Task: estimate the r2SCAN-L result for BaCa4Mg in P4/mmm.
Answer: density of electronic states g(E) within roughly 0.4 eV on either side of the Fermi level 1.190 states/eV per atom